Simulation summary

The ligand transfer F* + AlCl(CH3)2 → Cl* + AlF(CH3)2, which hands Cl to a top Al atom (originally bonded to 5 F) on α-AlF3(01-12) at its fivefold site (1.92 nm² cell) was studied in rev-vdW-DF2//r2SCAN+rVV10 (remark: r2SCAN+rVV10 missed its lab check on barriers; a lower path may exist; no saddle was found; the ligand ends on another atom), where its activation energy E$_a$, referenced to the adsorbed state equals 2.03 eV.
Within HSE06+D3(BJ)//r2SCAN+rVV10, a single Pt atom adsorbed on clean MgO(100) (remark: the same calculation in r2SCAN+rVV10 missed its lab check on metal adatoms) is found to have an adatom adsorption energy E$_{ads}$ (gas-phase atom as zero, negative if bound) of -2.588 eV.
An N atom (in C6H18N3Zr; bonded to 2 C and Zr; one of 2 alike) of the adsorbed product of the step O-H* + Zr(NMe2)4 → O-Zr(NMe2)3* + HNMe2 on hydroxylated β-Ga2O3(010), with 5.8 terminal OH and 5.8 bridging OH per nm² (coverage 0.73 per nm²) was studied in r2SCAN on r2SCAN+rVV10 geometries (remark: the product may have lower forms), where its net Bader charge of the nitrogen atom in the ground state equals -1.29 e, its Bader charge on N in the core-hole state, including the charge of the hole equals -1.21 e, its extra electrons in the adsorbate's Bader volumes with the core hole relative to the ground state (overestimate of charge transfer) equals 0.19 and its initial-state ΔBE(N 1s) range across like atoms (max − min) equals 0.20 eV.
Within DFT (PBEsol), Cr on Fe's site in bcc Fe (Im-3m) (remark: the same calculation in RPBE missed its lab check) is found to have a defect relaxation volume of 1.4 Å3, a dE_f/dε for biaxial strain in the (110) plane, tension positive of -24 meV/% and a dE_f/dε (uniaxial stress ∥ [100], tensile ε > 0) of -6 meV/%.
the reaction N$_2$O* → NO* + N* on Ru(0001) precovered with 0.6 p-cymene per nm² (1.59 nm² cell, cymene: p-cymene) was studied in r2SCAN+rVV10//rev-vdW-DF2 (remark: not checked against measurements), where its reaction energy with each species adsorbed separately equals -2.32 eV.
Within r2SCAN+rVV10, anatase-type TiO$_2$ with Ti-site co-doping by 3 P and 1 Li per 16 formula units (most stable arrangement identified, P1 cell fully relaxed at 0 GPa) (remark: not checked against measurements) is found to have an effective number of nearest neighbors around P of 4, a largest deviation of P from its ideal lattice site of 1.04 Å, an average Li bond length of 2.054 Å, a shortest Li bond length of 1.995 Å, an effective number of nearest neighbors around Li of 4.5 and a largest deviation of Li from its ideal lattice site of 0.40 Å.
Within r2SCAN on HSE06 geometries, the La$_{Zr}$-Nb$_{Zr}$ complex in monoclinic O$_2$Zr (charge +1, spin 1/2, about C1 symmetry, nucleus: O with 1 O at 2.10 Å and 4 Zr at 2.21 to 2.51 Å, with the most spin) (remark: a lower, rearranged state exists; in a test radical the isotropic part was over 25% off the all-electron value) is found to have an a$_{iso}$(¹⁷O) of -93.8 MHz and an electron–nuclear dipolar coupling constant T for ¹⁷O (A∥ = A$_{iso}$ + 2T) of -73.7 MHz.
an extra Sn atom in amorphous Zr2Al2O7 (Fermi level at mid-gap) was studied in r2SCAN+rVV10 on r2SCAN geometries (remark: not checked against measurements; a learned potential made the glass), where its most stable charge state equals 2 e.
The reaction O-AlEt2* + OH → O-AlEt(OH)* + Et (ligand's substitution by a radical; following O-H* + AlEt3 → O-AlEt2* + C2H6; the grafted Al is bonded to one O and one OH of the surface) on hydroxylated alpha-Al$_2$O$_3$ (0001) surface with 15.3 bridging OH groups per square nanometre (periodic surface cell, 1.37 nm²) was studied in RPBE//r2SCAN+rVV10 (remark: not checked against measurements; an electron probably moves on adsorption; the surface has already gained unpaired spins), where its adsorption energy of the reactant before it reacts (negative values mean binding) equals -1.81 eV.
An O atom (bonded to 1 Ga and 3 Zn; 2.65 Å from the defect) at an O vacancy (charge +2; the missing O was bonded to 1 Ga and 3 Zn; nearest metals Ga at 1.8 Å, Zn at 2.2 Å, Zn at 2.3 Å, Zn at 2.3 Å and Zn at 3.1 Å) in amorphous Ga-Zn oxide (Ga:Zn = 1:2) was studied in r2SCAN meta-GGA (remark: not checked against measurements; a learned potential made the glass; without the cell's charged background, about 0.2 eV higher per unit of positive charge; with the core hole its sign may differ), where its O 1s binding energy shift in the initial-state approximation, relative to the O mean in the pristine film equals 0.60 eV and its initial-state ΔBE(O 1s) vs. the same atom without the defect equals 0.59 eV.
Within rev-vdW-DF2, Zr(CH3CH(CH2)CH3)I3 adsorbed on Al-terminated D023-ZrAl3(110) is found to have a d$_{min}$(Zr–Al), adsorbate Zr to surface Al of 2.91 Å, a minimum Zr-Zr bond length between adsorbate and surface of 3.02 Å, a d$_{min}$(C–Al), adsorbate C to surface Al of 2.20 Å, a d$_{min}$(I–Al), adsorbate I to surface Al of 2.74 Å, a Zr–C bond distance in the adsorbate of 2.48 Å and a Zr–H bond distance in the adsorbate of 2.21 Å.
The C$_{Ge}$-V$_{Ge}$ complex in Ge (at the experimental lattice constants, -3 charge state, spin-1/2, near-Cs symmetry) was studied in r2SCAN on HSE06 geometries, where its integrated spin density summed over all C sites equals 0.57 electrons and its integrated spin density summed over all Ge sites equals 0.43 electrons.
Within rev-vdW-DF2 with HSE06 band edges, the Mn$_{Cd}$ defect in wurtzite CdSe (chemical potentials referenced to the elemental phases) (remark: not checked against measurements) is found to have an energy of defect formation with the Fermi level at the gap centre of 0.22 eV and a ground-state defect charge for E$_F$ − E$_V$ = E$_g$/2 of 0.00 e.
the reaction Mo(acac)3(g) + SiH4(g) → Mo(s) + SiH3OC(CH3)(CHC(CH3)(O))(g) + 8/5 CH2CCHCCH(g) + 2 CO2(g) + 43/10 H2(g) (acac: acetylacetonate) was studied in r2SCAN+rVV10//rev-vdW-DF2 (remark: this method missed its lab check, putting depositions too far uphill), where its electronic contribution to the reaction energy equals 9.87 eV, its Δ$_r$G at 200 °C, p$_i$ = 1 bar for every gas equals 3.93 eV, its Δ$_r$G at 300 °C, p$_i$ = 1 bar for every gas equals 2.90 eV and its Δ$_r$G at 400 °C, p$_i$ = 1 bar for every gas equals 1.87 eV.
An O atom (neighbours Zn at 2.01 Å (which has 4 O), In at 2.11 Å (5 O), In at 2.20 Å (5 O), In at 2.32 Å (4 O); 3.29 Å from the defect) at an O vacancy (charge 0; the missing O was bonded to 3 In; nearest metals In at 1.4 Å, In at 2.1 Å, In at 2.4 Å, In at 3.3 Å and In at 3.3 Å) in amorphous InZnO_x (In/Zn = 2/1) was studied in LAK with a full core hole on r2SCAN geometries (remark: such values missed their lab check; a learned potential made the glass), where its O K-edge XAS onset shift vs. the same atom in the defect-free structure equals -0.17 eV and its E$_{centroid}$(with defect) − E$_{centroid}$(without defect) for the same atom's O K-edge absorption equals 0.13 eV.
Within ωB97M-V//r2SCAN+rVV10, the reaction Ga(C2H5)3(g) + H* → Ga(C2H5)2* + C2H6(g) (exchange with a surface group; the molecule's C atom bonds to the surface group's H atom, and the rest of the molecule stays on the surface) at a surface N atom on H-precovered InN(000$\bar{1}$) (H on 3 of every 4 surface atoms, 1.30 nm² slab cell) (remark: not checked against measurements) is found to have an E$_a$ (relative to the adsorbed state) of 1.69 eV, a transition-state energy relative to the separated reactants of -0.41 eV and a backward barrier from the adsorbed products of 0.84 eV.
Within r2SCAN+rVV10, the etch step (*O)2Si(OH)2 + H2O(g) + H2O(g) → (*O)Si(OH)3 + *OH + H2O(g) (H2O breaking the Si-O back bond, with a second H2O as the proton's relay) on OH-covered amorphous SiO$_2$ (4.1 nm⁻²) (initial Si site coordination: 4 O at 1.60/1.63/1.64/1.64 Å, A$_{cell}$ = 1.45 nm²) (remark: not checked against measurements; a better way to the gas may need less; one patch of a glass that a learned potential made; one site of one small amorphous model; the surface is metastable, as it has a lower form) is found to have a desorption energy of the volatile product of 0.76 eV.
Within HSE06 hybrid DFT, Ta migration by the interstitial mechanism in cubic Y2O3 (Ia-3) (path: the lowest for long-range travel, charge +2) (remark: a change of spin could lower the barrier; the supercell may bias an open shell's anisotropy; not checked against measurements) is found to have a minimum ∂E$_m$/∂ε$_{biax}$ over orientations, (001) plane, tensile strain positive of -208 meV/%, a rate of change of the diffusion barrier with equibiaxial tensile strain in the (001) plane, highest value over orientations of 128 meV/%, a lower limit over orientations of the slope of hopping barrier versus tensile strain, uniaxial loading along [110] of -181 meV/% and a max. dE_m/dε over orientations (uniaxial stress ∥ [110], tensile ε > 0) of 99 meV/%.
A surface Si atom (bonded to 3 N, and to O of the adsorbate; 1.8 Å below the adsorbate-free surface's top heavy atom) beside the adsorbed product of the step NH2* + HCOOH → O2CH* + NH3 on β-Si$_3$N$_4$ (10$\bar{1}$0) with surface densities of 4.5 nm⁻² for NH$_2$ and 4.5 nm⁻² for NH (surface concentration Γ = 0.76 nm⁻²) was studied in r2SCAN+rVV10 (remark: the product may have lower forms), where its d(Si–N) equals 1.71 Å and its r(Si_surf–O_ads) equals 1.69 Å.
Within r2SCAN+rVV10, a parallel bilayer of GaSe-type InTe in AbbA BccB stacking (site letters run upward through the stack, cations lowercase and anions uppercase) (remark: not checked against measurements) is found to have a valence-band maximum (VBM) energy referenced to the upper vacuum level, at a fraction 0.12 of the path from Γ to K of -5.330 eV, a layer 1 character of the valence-band maximum (bottom layer = 1) of 49 %, a layer 2 character of the valence-band maximum (bottom layer = 1) of 51 %, a conduction band edge at M with respect to the vacuum level above the slab of -3.934 eV, a share of the CBM partial charge density in layer 1 from the bottom of 64 % and a share of the CBM partial charge density in layer 2 from the bottom of 36 %.
The S$_{C}$-V$_{Si}$ complex in 4H-CSi (4H polytype, charge +1, spin 3/2, on the hexagonal site of Si and the quasi-cubic site of C, about Cs symmetry, nucleus: Si with 4 C at 1.85 to 1.90 Å, 1.85 Å from the atom with the most spin, mean of 2 alike) was studied in DD-PBE0 on HSE06 geometries (remark: a state with opposed spins is lower; the ground state is unsure; the isotropic part lacks core polarization), where its isotropic ²⁹Si hyperfine parameter A$_{iso}$ equals 9.93 MHz and its A$_{dip}$(²⁹Si) (A∥ = A$_{iso}$ + 2A_dip) equals -0.17 MHz.
Within transition-state theory on r2SCAN+rVV10 with rev-vdW-DF2's prefactor, a single Na atom adsorbed on clean RuAl(110) (remark: this method missed its lab check on barriers; the program warned about an electronic state; the slab's magnetism may be an artefact) is found to have a hopping rate per path in the second easiest direction at 25 °C of 1.2e+10 s⁻¹ and a hopping rate per path in the second easiest direction at 100 °C of 3.2e+10 s⁻¹.
interstitial C near the interface of SiO2 on 4H-SiC(1-100) (2.4 Å into the 4H-SiC from interface 1, bonded to 1 C + 2 Si at charge +2, bonded to 1 C + 3 Si at charge -2) was studied in HSE06 hybrid DFT (remark: one site in one model; its depth differs with its charge; this method missed its lab check), where its isotropic C$\bar{1}$3 HFC of the atom with the most spin, q = +1 equals 21.8 MHz.
Within TASK on r2SCAN+rVV10 geometries, a ferroelectric Pca2_1 HfO$_2$(111) film sandwiched between Ru(0001) electrodes under short-circuit conditions (6 cation planes thick, hcp Ru strained to fit the film, abrupt single-domain model, polarization counted from cubic fluorite, with 1/2 O added and 1/2 H added for each outermost cation at its top interface) (remark: not checked against measurements; such voltages were far off in lab checks, mostly with the wrong sign) is found to have a built-in potential difference at zero D field (electron SBH, top minus bottom) of 0.27 V.
The ligand transfer F* + SiCl(CH3)3 → Cl* + SiF(CH3)3, which hands Cl to a top Hf atom (originally bonded to 5 F and 1 O) on am-HfO$_2$ with 6.7 F per nm² of surface (1.19 nm^2 surface supercell) was studied in r2SCAN+rVV10 (remark: one patch of a glass that a learned potential made; the surface is metastable, as it has a lower form), where its net Bader charge on the reacting Hf atom at the saddle point equals 2.80 e, its net Bader charge on the reacting F atom at the saddle point equals -0.82 e, its net Bader charge on the reacting Si atom at the saddle point equals 2.93 e and its net Bader charge on the reacting Cl atom at the saddle point equals -0.70 e.
Within r2SCAN meta-GGA, interstitial He in ZrN (Fm-3m) (most stable site, He next to 4 N and 4 Zr, He taken from He gas) (remark: not checked against measurements) is found to have an E$_{sol}$ (no ZPE) of 4.00 eV and a ZPE-corrected solution energy of 4.13 eV.
manganese replacing aluminum at a Σ9 (221)/[1$\bar{1}$0] symmetrical tilt grain boundary in NiAl with the CsCl structure (boundary loaded with 4.06 solute atoms per nm²) was studied in LDA + Landauer transport (remark: the same calculation in r2SCAN missed its lab check on pure metals' clean boundaries; a lower structure may exist; the functionals differ widely on the added resistance; what a magnetic solute adds depends strongly on the functional; may not be converged), where its Δγ$_{GB}$ (specific resistance change from the clean GB) equals 0.17 fΩ m², its specific resistance equals 1.21 fΩ m², its mean electron reflection probability equals 56.3 % and its area-normalised Landauer conductance, G/A equals 0.4665 ×10¹⁵ S/m².
Within LAK on r2SCAN geometries, an O atom (bonded to 1 In and 2 Ga; to 2 Ga without the defect; 2.45 Å from the defect) at interstitial H (charge -1; as H on metal; nearest metals Ga at 1.7 Å, In at 2.3 Å, Ga at 2.9 Å, Ga at 3.2 Å and In at 3.3 Å) in amorphous InGaO_x (In/Ga = 3/1) (remark: such values missed their lab check; a learned potential made the glass; usually not the lowest form at this charge) is found to have an oxygen-17 quadrupolar coupling C_Q of -3.14 MHz.
Within ωB97M-V/SMD//B3LYP-D4 with 12 explicit outer waters plus a DLPNO-CCSD(T) correction found without them, [Au(C$_3$H$_3$O$_4$)(OH)(H$_2$O)$_2$]⁺ = [Au(C$_3$H$_2$O$_4$)(OH)(H$_2$O)] + H$_2$O + H⁺ (aqueous) (ligand, in any protonation state: malonate) (remark: the same calculation in ωB97M-V/SMD missed its lab check; the method's mean absolute error on like measurements is 1.9 log units) is found to have an ionisation constant pKa at 25 °C of 0.2.
Within r2SCAN+rVV10, the reaction Si-H* + InEt3 → Si-InEt2* + C2H6 (ligand exchange on a hydrogen-ended surface) on H-terminated Si(100)-(2×1) with one H per dimer atom (slab area 1.18 nm² per cell) is found to have an outward dipole moment of the cell at the transition state relative to the unreacted surface of 0.35 e Å, a Hirshfeld atomic charge q of the Si reaction center at the transition state of 0.00 e, a Hirshfeld atomic charge q of the H reaction center at the transition state of -0.03 e, a Hirshfeld atomic charge q of the In reaction center at the transition state of 0.47 e, a Hirshfeld atomic charge q of the C reaction center at the transition state of -0.15 e and a shift in the cell's dipole toward the vacuum after the step and purge of any gaseous product, referenced to the pre-step surface of 0.20 e Å.
Ru substituting for Sc at the coincidence interface of Al3Sc(111) with two sheets of graphene (one solute atom per 0.87 nm², matched at 3:16 surface cells, rotated by 30°, graphene strained by 1.8% and 1.8%) was studied in RPBE+D4 (remark: not checked against measurements; an idealized interface, with no sites tried inside the graphene), where its segregation energy at the most stable site, relative to a substitutional site in bulk Al$_3$Sc (negative = favorable segregation) equals -0.94 eV.
Within r2SCAN+rVV10, a zero-bias (short-circuit) FE-Hf$_{0.5}$Zr$_{0.5}$O$_2$(001) (Pca2_1) capacitor with two LaO-terminated LaNiO$_3$(001) contacts (8 cation planes thick, ordered alloy, cubic perovskite LaNiO3 strained to fit the film, abrupt single-domain model, polarization counted from cubic fluorite) (remark: the same calculation in HSE06 missed its lab check; the electrode is strained by up to 6.2%; an electrode reconstructed) is found to have a Schottky barrier for electrons Φ$_{Bn}$ (P away from the contact) of 2.95 eV, an E$_C$ − E$_F$ at the interface that the polarisation points towards of 2.57 eV, a hole Schottky barrier height with polarization pointing away from the interface of 1.62 eV and a p-type Schottky barrier with polarisation pointing towards the interface of 2.00 eV.